compound & symmetry & case & functional & remark & isotropic ⁹⁹Tc hyperfine coupling a [MHz] & axial ⁹⁹Tc hyperfine coupling b (A∥ = a + 2b) [MHz] \\
\hline
sapphire (Al₂O₃) & - & technetium on the aluminum site (TcAl), charge +2, spin 1, about C1 symmetry, nucleus: Tc with 6 O at 1.85 to 1.99 Å, part of the defect and with the most spin & HSE06 & transition-metal guests' couplings missed their lab check; the orbital term is left out, and may be large & -337 & 64.2 \\
wurtzite GaN & P63mc & Tc on Ga's site, charge +2, spin 1, about C3v symmetry, nucleus: Tc with 4 N at 1.90 to 1.92 Å, part of the defect and with the most spin & HSE06 & transition-metal guests' couplings missed their lab check; the orbital term is left out, and may be large & -255 & 10.5 \\